polar orthorhombic HfO2 (space group Pca2₁) ((001) film at -2% biaxial strain) was studied in DFT-PBEsol (remark: not checked against measurements), where its mean static dielectric constant at fixed strain equals 20.7, its out-of-plane static dielectric constant at fixed strain equals 21.3, its orientationally averaged ε∞ equals 5.15, its ε11^S (static, a = long axis) equals 18.5, its strain-clamped static dielectric constant εbb equals 22.4 and its polar-axis (c) static dielectric constant, strain-clamped equals 21.3.
an anatase TiO2/HfO2 (100) superlattice (1 and 1 cation planes in turn, stress-free, space group P21/m, the ideal anatase cell's axes, single domain at 0 K and fixed strain) was studied in r2SCAN+rVV10 with PBEsol's Born charges and ε∞ (remark: this method missed its lab check), where its mean zero-frequency dielectric permittivity ε(0) equals 28.5, its static permittivity ε⊥ perpendicular to the layers equals 22.5, its zero-frequency relative permittivity along a equals 22.7, its static dielectric constant along b equals 46.0 and its static permittivity parallel to the c axis equals 16.9.
Within DFT (LDA), rutile TiO2 with 1 Ti replaced by Sc and 1 by V in a supercell of 8 formula units (lowest arrangement found, stress-free, space group P1, the ideal rutile cell's axes a ≤ b, single domain at 0 K and fixed strain) (remark: the same calculation in r2SCAN+rVV10 missed its lab check; the cell is polar, so this may be a frozen ferroelectric's response; undoped rutile TiO2 comes out much too soft) is found to have a mean zero-frequency dielectric permittivity ε(0) of 65.8, a zero-frequency relative permittivity along a of 58.1, a static dielectric constant along b of 60.7 and a static permittivity parallel to the c axis of 78.5.
Within hybrid DFT (HSE06), polar orthorhombic HfO2 whose cation sites are 6.25% La and 6.25% Sc, with 3.12% of the O sites vacant to compensate (stress-free, one quasi-random Hf28La2Sc2O62 cell) is found to have a mean static dielectric constant at fixed strain of 22.0, an ε11^S (static, a = long axis) of 19.8, a strain-clamped static dielectric constant εbb of 22.2 and a polar-axis (c) static dielectric constant, strain-clamped of 24.1.
polar orthorhombic HfO2 whose cation sites are 6.25% Al and 3.12% Ti, with 1.56% of the O sites vacant to compensate (stress-free, one quasi-random Hf29Al2TiO63 cell) was studied in r2SCAN+rVV10, where its mean static dielectric constant at fixed strain equals 24.0, its ε11^S (static, a = long axis) equals 19.1, its strain-clamped static dielectric constant εbb equals 24.7 and its polar-axis (c) static dielectric constant, strain-clamped equals 28.1.
Within r2SCAN+rVV10, polar Pca2₁ Hf0.5Zr0.5O2 with cation-site fractions of 6.25% Y and 6.25% Ta ((001) film at 0% biaxial strain, one quasi-random Hf14Zr14Y2Ta2O64 cell) (remark: not checked against measurements) is found to have a mean static dielectric constant at fixed strain of 23.5, an out-of-plane static dielectric constant at fixed strain of 24.3, an orientationally averaged ε∞ of 4.90, an ε11^S (static, a = long axis) of 20.5, a strain-clamped static dielectric constant εbb of 25.6 and a polar-axis (c) static dielectric constant, strain-clamped of 24.3.
Within DFT (r2SCAN), Pca2₁ HfO2 with 18.8% Sn on the cation sites (stress-free, one quasi-random Hf26Sn6O64 cell) is found to have a mean static dielectric constant at fixed strain of 22.2, an ε11^S (static, a = long axis) of 18.1, a strain-clamped static dielectric constant εbb of 23.4 and a polar-axis (c) static dielectric constant, strain-clamped of 25.2.
a (110) superlattice of rock-salt SrO and BaO (1 and 1 cation planes in turn, stress-free, space group P4mm, pseudocubic axes a ≤ b, single domain at 0 K and fixed strain) was studied in r2SCAN+rVV10 with PBEsol's Born charges and ε∞ (remark: not checked against measurements; functionals disagree on how polar it is; the cell is polar, so this may be a frozen ferroelectric's response), where its mean zero-frequency dielectric permittivity ε(0) equals 127, its static permittivity ε⊥ perpendicular to the layers equals 51.4, its zero-frequency relative permittivity along a equals 51.4, its static dielectric constant along b equals 51.4 and its static permittivity parallel to the c axis equals 277.
Within DFT (LDA), P42/nmc tetragonal Hf0.5Zr0.5O2, Al on 6.25% of cation sites, compensating O vacancies on 1.56% of O sites (clamped to the polar phase's (001) plane at -2% biaxial strain, in its own lowest orientation, one quasi-random Hf15Zr15Al2O63 cell) (remark: the same calculation in r2SCAN+rVV10 missed its lab check; functionals disagree widely) is found to have a mean static dielectric constant at fixed strain of 34.2, a static relative permittivity perpendicular to the film plane, strain held fixed, 4-fold axis lying in the plane of 42.4, a minimum principal value of the static relative permittivity tensor at fixed strain of 20.2, an intermediate principal value of the clamped static dielectric tensor of 39.5 and a largest eigenvalue of the static dielectric tensor at fixed strain of 42.7.
Ca-doped, O-deficient anatase TiO2 (1 Ca_Ti + 1 V_O in 8 f.u.) (lowest arrangement found, stress-free, space group Cm, the ideal anatase cell's axes a ≤ b, single domain at 0 K and fixed strain) was studied in DFT-PBEsol (remark: the same calculation in r2SCAN+rVV10 missed its lab check; the anatase cell is probably only metastable; the cell is polar, so this may be a frozen ferroelectric's response), where its mean zero-frequency dielectric permittivity ε(0) equals 45.5, its zero-frequency relative permittivity along a equals 78.6, its static dielectric constant along b equals 35.6 and its static permittivity parallel to the c axis equals 22.2.
Within hybrid DFT (HSE06), monoclinic (P21/c) ZrO2 with Ce on 6.25% of the cation sites, with the dopants filling adjacent cation planes in turn, normal to the polar phase's c axis (stress-free, Zr30Ce2O64 cell) is found to have a mean static dielectric constant at fixed strain of 20.0, a minimum principal value of the static relative permittivity tensor at fixed strain of 17.1, an intermediate principal value of the clamped static dielectric tensor of 20.7 and a largest eigenvalue of the static dielectric tensor at fixed strain of 22.3.
Within DFT (r2SCAN), P42/nmc tetragonal ZrO2, Er on 18.8% of cation sites, compensating O vacancies on 4.69% of O sites (stress-free, one quasi-random Zr26Er6O61 cell) (remark: the same calculation in r2SCAN+rVV10 missed its lab check; the tetragonal cell is distorted, and is tetragonal only on average; nearer to cubic than to tetragonal) is found to have a mean static dielectric constant at fixed strain of 32.1, a minimum principal value of the static relative permittivity tensor at fixed strain of 29.2, an intermediate principal value of the clamped static dielectric tensor of 31.3 and a largest eigenvalue of the static dielectric tensor at fixed strain of 35.7.